{"formula": "reaction Ru(C6H6)(chd)* → Ru(chd)* + C6H6* on Ru(10-15) precovered with 5.9 NH per nm²", "case": "1.69 nm² cell, chd: 1,3-cyclohexadiene", "xc": "rev-vdW-DF2", "remark": "the layer rearranges into a higher form than its reference, and a lower one may exist; the search may have missed a lower arrangement of the layer", "Ru-C distance in the transition state (breaking bond) [Å]": 3.26, "magnitude of the transition state's imaginary frequency (rigid slab) [cm-1]": 49, "net Bader charge on the adsorbate in the transition state [e]": -0.44, "zero-point correction to the forward barrier [eV]": -0.03}